First-principles data

Crystal, System, Method, Product Ge-Ge bond distance (shorter of the two bonds formed) [Å], "d(Ge–Ge) in the product, longer of two new bonds [Å]"
otherwise chlorine-terminated Si(001) 2x1 surface, "reaction GeH2(g) → GeH2* (addition to dangling bonds; the Ge atom bridges the two sites) at the two atoms of one dimer (bare Ge and bare Ge), lateral cell area of 2.36 nm²", r²SCAN+rVV10, 2.41, 2.41